DFT results

tantalum disulphide (TaS₂), 2D form by DFT (PBEsol) => workfunction 5.13 eV